DFT results

crystal  space group  method  result
RbTmSnCl6  P312  r2SCAN+rVV10  enthalpy of formation -2.1 eV atom⁻¹
Fe4SnP12  Im-3  r²SCAN  total magnetic moment per atom 0.0 μB/atom
Fr2PtCl6  Fm-3m  r²SCAN  non-SOC r2SCAN band gap 2.26 eV
SnSeS  C2/m  r2SCAN+rVV10  Pugh's ratio B/G 1.64; speed of longitudinal sound waves 3.40 km/s; transverse sound velocity 1.97 km/s; mean sound velocity vm 2.19 km/s; characteristic Debye temperature Θ 223 K; minimum lattice thermal conductivity 0.48 W/m-K
Y2CoGe4  Amm2  r²SCAN  elastic stiffness C44 54.7 GPa; elastic stiffness C55 59.3 GPa; elastic stiffness C66 56.5 GPa
BaNi2P4  Fddd  r²SCAN  absorption cross section per unit volume of a small sphere in water from 400 to 700 nm 14 μm²/μm³; absorption cross section per unit volume of a small sphere in water from 700 to 1350 nm 7.3 μm²/μm³
Nb4Al2C  Fd-3m  r²SCAN  Nb 4d PDOS per atom integrated over occupied states 4.2; normalized first moment of the occupied Nb 4d projected density of states about EF -2.40 eV; Al 3p PDOS per atom integrated over occupied states 2.2; normalized first moment of the occupied Al 3p projected density of states about EF -2.76 eV; C 2p PDOS per atom integrated over occupied states 3.2; normalized first moment of the occupied C 2p projected density of states about EF -3.77 eV
CuSbF6  Fm-3m  HSE  theoretical direct band gap 0.48 eV; bandgap calculated with spin–orbit coupling (SOC) 0.47 eV; theoretical minimum direct band gap with spin-orbit coupling 0.47 eV
YAlGeO5  C2/c  r²SCAN  shortest Ge–O distance 1.75 angstrom; shortest Al–O distance 1.82 angstrom; shortest Y–O distance 2.16 angstrom
AgZn3Al4  C2/m  r²SCAN  enthalpy of formation 0.0 eV atom⁻¹
RaGaAlO4  P321  r²SCAN  energy above hull (E_hull) 6 meV atom⁻¹; E_coh 5.59 eV atom⁻¹; crystallographic density Dx 5.75 g/cm3; ΔHf (incl. SOC) -2.842 eV atom⁻¹
C20H32CdN4O6S2  P-1  r2SCAN+rVV10  elastic stiffness C11 35.2 GPa; elastic stiffness C12 12.1 GPa; elastic stiffness C13 9.2 GPa; elastic stiffness C22 21.9 GPa; elastic stiffness C23 15.6 GPa; elastic stiffness C33 27.0 GPa
Tl4Y3NpSe8  R-3m  r2SCAN+rVV10  abs(m_spin) on Np (SOC) 3.56 μ_B; net spin moment with SOC 3.87 μB per formula unit
Ba6Te3SeBr2  C2/m  r2SCAN+rVV10  N(EF) with SOC 0.35 per eV per atom
Pd2SI2  I41/amd  r2SCAN+rVV10  Pd 4d PDOS per atom integrated over occupied states 9.0; Pd 4d-band center vs. VBM (occupied states) -2.47 eV; S 3p PDOS per atom integrated over occupied states 4.4; S 3p-band center vs. VBM (occupied states) -4.12 eV; I 5p PDOS per atom integrated over occupied states 5.1; I 5p-band center vs. VBM (occupied states) -2.52 eV
C12H5CrF10O2P  P-1  r2SCAN+rVV10  Bader volume averaged over Cr sites 9.1 Å^3; Bader volume averaged over H sites 5.7 Å^3; Bader volume averaged over C sites 8.0 Å^3; Bader volume averaged over P sites 11.5 Å^3; Bader volume averaged over O sites 19.6 Å^3; Bader volume averaged over F sites 14.3 Å^3
Na10O3Br4  I4/mmm  r2SCAN shifted to the HSE06 gap  direct absorption onset at α = 1 μm⁻¹ 3.43 eV; theoretical energy difference ΔE (absorption onset minus band gap) 0.04 eV; direct absorption onset at α = 10 μm⁻¹ 5.30 eV; direct absorption coefficient at 589 nm 0.00 per μm; ideal solar cell efficiency η (thickness L = 0.5 μm, direct absorption) 1.5 %
C12H8N2O7S  Cc  r2SCAN+rVV10  electric field gradient Vzz at S 8.31 ×10²¹ V/m²; asymmetry parameter η of the S EFG tensor 0.09; magnitude of the S quadrupole coupling constant 13.9 MHz; highest S NQR frequency 6.98 MHz
Zr4In2BN  P-3m1  r²SCAN  interband ε2 at 0.5 eV 37; interband ε2 at 0.75 eV 28; interband ε2 at 1 eV 28; interband ε2 at 1.25 eV 30; interband ε2 at 1.5 eV 24; interband ε2 at 2 eV 21
K2NaUSe4  P2/m  r2SCAN+rVV10 shifted to the HSE06 gap  refractive index extrapolated to infinite wavelength 2.31; electronic part of the relative permittivity (εel) 5.31; index of refraction at 589 nm 2.54; long-wavelength refractive-index anisotropy 0.303; birefringence (λ = 589 nm) 0.439; direct absorption onset at α = 1 μm⁻¹ 2.00 eV
K3Ce2HgS6  C2/m  r2SCAN+rVV10  enthalpy of formation -1.6 eV atom⁻¹
Y6Zn5Sn  Immm  r²SCAN  volume 23 A^3/atom
TlZnScF6  Imma  r²SCAN  average Bader charge of Tl 0.90 e; average Bader charge of Zn 1.54 e; average Bader charge of Sc 2.25 e; average Bader charge of F -0.78 e
Sn  P6/mmm  r²SCAN  width of the hyperbolic region 0.00 eV; mean ε2 over 800–2500 nm (interband only, no Drude term) 22